Computed values

[rev-vdW-DF2//r2SCAN+rVV10] bare Co(0001), reaction MoCl3* → MoCl2* + Cl* (further dissociation; following MoCl5 → MoCl4* + Cl* and then MoCl4* → MoCl3* + Cl*; the grafted Mo is bonded to five Co of the surface), 0.84 nm² cell (remark: not checked against measurements; the initial surface has a lower form; the reference surface isn't in its lowest form): reaction energy = -0.02 eV, reaction energy (to the product, at the best site found) = -0.39 eV
[optB88-vdW//rev-vdW-DF2] reaction Ru(CH2CHCHCH)(PhEt)* → Ru(PhEt)* + CH2CHCHCH* on Ru(0001), PhEt: ethylbenzene (remark: this method puts whole depositions too far uphill): reaction energy (each species adsorbed separately) = -0.27 eV
[ωB97M-V//r2SCAN+rVV10] surface-fluorinated monoclinic HfO2(-111) (F coverage: 18.3 atoms/nm²), etch step *HfF5 + *O + HF(g) + H2O(g) → *HfF5-F + *O-H + H2O(g) (HF splitting its H-F bond over HfF5 and O, with H2O as the proton's relay), 1.31 nm² surface cell (remark: not checked against measurements; other bonds change too; the product isn't quite the equation's; the surface is metastable, as it has a lower form): reaction energy (from the separated reactants to the separated products) = 0.13 eV, reaction energy (from the separated reactants to the adsorbed products, before desorption) = -0.77 eV, desorption energy of the gaseous product = 0.90 eV
[RPBE//rev-vdW-DF2] the reaction cyclo[CH2CH2CH2CH2CH2CH2]* → cyclo[CH2CH2CH2CH2CH2CH]* + H* on Mo(321) (remark: not checked against measurements): reaction energy (each species adsorbed separately) = -0.73 eV
[RPBE//rev-vdW-DF2] surface decomposition of TiI2* to TiI* + I* on the Si termination of TiSi2(111) in the C54 phase (remark: this method puts whole depositions too far uphill): reaction energy (each species adsorbed separately) = 0.00 eV
[rev-vdW-DF2//r2SCAN+rVV10] unpassivated Ir(111) surface, reaction Si2H6 → SiH3* + SiH3* (dissociative adsorption), 1.02 nm² surface cell (remark: not checked against measurements; other bonds change too): reaction energy (from the separated reactants to the product) = -4.65 eV
[HSE06-D3(BJ)//r2SCAN+rVV10] non-crystalline SiO2 with 4.1 surface OH groups per square nanometer, reaction O-H* + Ru(tmm)(CO)3 → O-Ru(CO)3(tmm·H)* (Ru(tmm)(CO)3 = tricarbonyl(trimethylenemethane)ruthenium) at a full inhibitor layer of trimethoxy(phenyl)silane (bound by SiPh(OMe)3 + H* → SiC8H11O2* + CH4O; 2.1 per nm²), less one molecule per cell,, 1.45 nm² supercell (remark: not checked against measurements; one patch of a glass that a learned potential made; the reference layer relaxed to a lower form; the slab has a lower form): reaction energy (from the separated reactants to the adsorbed products) = -0.55 eV
[HSE06-D3(BJ)//r2SCAN+rVV10] clean a-InGaZnO4, etch step *Zn + *OH + HF(g) → *Zn-F + H2O(g) (HF turning OH into H2O, with its F going to Zn; once the site has reacted with 1 HF), 1.16 nm² surface cell (remark: not checked against measurements; one patch of a glass that a learned potential made; other bonds change too): reaction energy (from the separated reactants to the separated products) = 0.50 eV, reaction energy (from the separated reactants to the adsorbed products, before desorption) = -1.17 eV, desorption energy of the gaseous product = 1.67 eV
[HSE06-D3(BJ)//r2SCAN+rVV10] β-Si3N4(0001) (surface groups per nm²: 6.0 Si-H, 6.0 NH), reaction Si-H* + HfCl4 → Si-Cl* + HfHCl3, 1.50 nm² supercell (remark: not checked against measurements): reaction energy (from the separated reactants to the adsorbed products) = 0.03 eV, reaction energy (from the separated reactants to the separated products) = 0.94 eV, desorption energy of the gaseous product = 0.91 eV
[HSE06-D3(BJ)//r2SCAN+rVV10] otherwise clean Si(111)-2×2 with adatoms, reaction H* + H* → H2(g) (recombinative desorption) at an adatom and the nearest rest atom (Si-H and Si-H), 1.54 nm² cell (remark: not checked against measurements): reaction energy (to the separated products) = 1.81 eV, reaction energy (to the adsorbed products, before desorption) = 1.74 eV, desorption energy of the gaseous product = 0.06 eV
[RPBE//rev-vdW-DF2] loss of one I ligand (Al(Me-amd)I2* → Al(Me-amd)I* + I*) on the Al/Ni-terminated NiAl(110) slab, Me-amd: N,N'-dimethylacetamidinate (remark: this method puts whole depositions too far uphill): reaction energy (each species adsorbed separately) = -0.56 eV
[optB88-vdW//rev-vdW-DF2] elementary step CH3C(CH2)NH2* + * → CH2C(CH2)NH2* + H* on Cu(111) (remark: not checked against measurements): reaction energy (each species adsorbed separately) = 0.46 eV
[RPBE//rev-vdW-DF2] elementary step WHBr* + * → WBr* + H* on W(110) (remark: this method puts whole depositions too far uphill): reaction energy (each species adsorbed separately) = -0.05 eV
[r2SCAN on r2SCAN+rVV10 geometries] non-crystalline Hf2Si2O5N2, reaction Hf-O + HF → Hf-F + H-O of one molecule with one Hf-O bond, 2-bond average, typical sites (remark: the same calculation in r2SCAN+rVV10 missed its lab check on reaction energies; a learned potential made the glass; the search is unsure in glasses with a metal; many such bonds gave no path; at some sites the attacked bond doesn't fully break): reaction energy (from the free gas and the empty glass, negative if favourable) = 0.00 eV
[rev-vdW-DF2] reaction AlH2(Cp)* → AlH2* + (Cp)* on Al/Ir-terminated IrAl(110) (remark: this method puts whole depositions too far uphill; a bond is so stretched that an adsorbate may be little more than its pieces): reaction energy (each species adsorbed separately) = 0.25 eV
[rev-vdW-DF2] reaction Rh(C2H4)(Cp)* → Rh(C2H4)* + (Cp)* on Si-terminated MnP-type RhSi(011) (axes b < a < c) (remark: this method puts whole depositions too far uphill): reaction energy (each species adsorbed separately) = 0.01 eV
[rev-vdW-DF2] the reaction CoH(PF3)2* → CoH(PF3)* + PF3* on Si-terminated CoSi2(111) (remark: this method puts whole depositions too far uphill): reaction energy (each species adsorbed separately) = -0.86 eV
[r2SCAN+rVV10//rev-vdW-DF2] elementary step SiH3CH3* → SiH2CH3* + H* on the Si-terminated (011) surface of IrSi (axes b < a < c) (remark: not checked against measurements): reaction energy (each species adsorbed separately) = -1.88 eV
[rev-vdW-DF2] dissociation of adsorbed CH2NCH2 into CH2NCH* and H* on Si-terminated t-WSi2(112) (tetragonal) (remark: not checked against measurements): reaction energy (each species adsorbed separately) = 0.28 eV
[rev-vdW-DF2//r2SCAN+rVV10] 2×1-reconstructed Si0.5Ge0.5(100) surface, one F per dimer atom, etch step (*Si)2(*SiF)GeF + F2(g) → (*Si)(*SiF)GeF2 + *SiF (F2 breaking the Ge-Si back bond), one Ge at the site coordinated before the step to F at 1.74 Å and Si at 2.40, 2.41 and 2.46 Å, 1.22 nm² simulation cell (remark: not checked against measurements; one random arrangement of the alloy): reaction energy (from the separated reactants to the product) = -6.08 eV
[rev-vdW-DF2] surface reaction OH(ads) → H(ads) + O(ads) on Pt(111) (remark: not checked against measurements): reaction energy (each species adsorbed separately) = -0.03 eV
[HSE06-D3(BJ)//r2SCAN+rVV10] Mo native oxide, modeled as a-MoO3 with 4.1 OH/nm², reaction [C4H9S]* + MoO2Cl2 → Cl* + [C4H9S]MoO2Cl at a full inhibitor layer of butanethiol (bound by BuSH + OH* → C4H9S* + H2O; 4.1 per nm²), less one molecule per cell,, 1.46 nm² supercell (remark: not checked against measurements; in the adsorbed product the ligand only bridges to the surface; one patch of a glass that a learned potential made): reaction energy (from the separated reactants to the adsorbed products) = 0.17 eV
[r2SCAN+rVV10//rev-vdW-DF2] elementary step CNH* → NH* + C* on NbSi2(10-12) with Si termination (remark: not checked against measurements; the surface itself rearranges): reaction energy (each species adsorbed separately) = -0.41 eV
[optB88-vdW//rev-vdW-DF2] surface step COOH(ads) → CO2(ads) + H(ads) on CsCl-structured RuSi(110) with mixed Ru/Si termination (remark: not checked against measurements): reaction energy (each species adsorbed separately) = 0.10 eV
[RPBE//rev-vdW-DF2] surface reaction NH3_ads → NH2_ads + H_ads on Rh(111) with 7.9 × 10¹⁴ cm⁻² of preadsorbed NH, surface cell area 1.01 nm² (remark: not checked against measurements; the layer rearranges into a higher form than its reference, and a lower one may exist): reaction energy (each species adsorbed separately) = 1.52 eV
[RPBE//rev-vdW-DF2] the reaction SiClCH3* → SiCH3* + Cl* on Si-terminated tetragonal MoSi2(112) (remark: not checked against measurements; the surface itself rearranges): reaction energy (each species adsorbed separately) = -0.40 eV
[r2SCAN+rVV10//rev-vdW-DF2] reaction Ti(N(CH3)2)2(C2H5)Cl* + H* → Ti(N(CH3)2)2Cl* + C2H6* on Al-terminated Al3Ti(110) (remark: this method puts whole depositions too far uphill): reaction energy (each species adsorbed separately) = -0.68 eV
[rev-vdW-DF2] dissociation of adsorbed Al(CH3)I2 into adsorbed Al(CH3)I and I on the Al/Sc-terminated Al3Sc(111) surface (remark: this method puts whole depositions too far uphill): reaction energy (each species adsorbed separately) = -0.15 eV
[RPBE//rev-vdW-DF2] the reaction TiI4* + Al* → TiI3* + AlI* on Al-terminated γ-TiAl(110) (remark: this method puts whole depositions too far uphill; may include the slab's own magnetism; an adsorbed state has a lower form, perhaps behind a barrier): reaction energy (each species adsorbed separately) = -1.93 eV
[r2SCAN+rVV10//rev-vdW-DF2] elementary step cyclo-C6* → open-chain C6* over Si-terminated NiSi2(111), chain-C6: a chain of bare carbon atoms, ring-C6: a ring of bare carbon atoms (remark: not checked against measurements; the surface itself rearranges): reaction energy (each species adsorbed separately) = -1.69 eV
[optB88-vdW//rev-vdW-DF2] reaction Ti(N(CH3)2)2(NH2)(Cp)* + H* → Ti(N(CH3)2)(NH2)(Cp)* + HN(CH3)2* on N/Ti-terminated TiN(100) (remark: this method puts whole depositions too far uphill): reaction energy (each species adsorbed separately) = -1.08 eV
[rev-vdW-DF2] reaction iPr-dad* → CH3CH(CH3)NCHCHNC(CH3)CH3* + H* on Ni/Si-terminated NiSi(111), iPr-dad: 1,4-diisopropyl-1,4-diazabutadiene (remark: not checked against measurements; the surface itself rearranges): reaction energy (each species adsorbed separately) = 0.20 eV